When the F⁻-mediated oxidation of the Si-H linkage of cluster SiH2(GeH3)-H (SiGe model) by H2O2 in H2O (3 further explicit waters, etchant at 1 mol/L, its parts already together, multistep oxidation) is calculated with ωB97M-V/SMD//B3LYP-D4 (remark: this method missed its lab check), the free energy of activation ΔG_act (25 °C, max. rise from reactants or any prior minimum) is 130.5 kJ mol⁻¹ and the log₁₀(k_TST/s⁻¹) per bond (25 °C, [preassociated etchant] = 1 M) is -10.1.